Task: estimate the harmonic transition-state theory on optB88-vdW//rev-vdW-DF2 result for the reaction MoCp2Cl2* → Mo(cyclo[CCHCHCHCH])CpCl2* + H* on Mo(110) precovered with 11.4 O per nm² (1.75 nm² cell) (remark: the same calculation in rev-vdW-DF2 missed its lab check on clean surfaces' barriers; the layer has a lower arrangement that the search missed; the layer rearranges into a higher form than its reference, and a lower one may exist; any barrier to entering the layer is left out; may be too fast, as any rise to the separated fragments isn't counted).
Answer: log10 of the reactive sticking coefficient at 300 °C, neglecting site blocking by the layer 0.0

Q: What does harmonic transition-state theory on optB88-vdW//rev-vdW-DF2 give for the transfer of one hydrogen atom from N$_2$H$_4$* to the surface, leaving NH$_2$NH*, on Rh(111) initially covered with 1.9 EtCp groups/nm² (1.57 nm² surface supercell) (remark: the same calculation in rev-vdW-DF2 missed its lab check on clean surfaces' barriers; any barrier to entering the layer is left out)?
A: The log10 of the reactive sticking coefficient at 300 °C, neglecting site blocking by the layer is -0.7.

Q: What does harmonic transition-state theory on rev-vdW-DF2 give for adsorbed HCHO → adsorbed HCO + adsorbed H on Ru(0001) bearing 3.1 Me-amd ligands per nm² (1.59 nm² cell, Me-amd: N,N'-dimethylacetamidinate) (remark: this method missed its lab check on clean surfaces' barriers; any barrier to entering the layer is left out)?
A: The log10 of the reactive sticking coefficient at 300 °C, neglecting site blocking by the layer is 0.0.

Q: What does harmonic transition-state theory on RPBE//rev-vdW-DF2 give for the dissociation of adsorbed N$_2$H$_4$ to adsorbed NH$_2$NH and H on Ir(111) with 1.9 preadsorbed acetylacetonate ligands per nm² (1.61 nm² cell, acac: acetylacetonate) (remark: any barrier to entering the layer is left out)?
A: The log10 of the reactive sticking coefficient at 300 °C, neglecting site blocking by the layer is -6.2.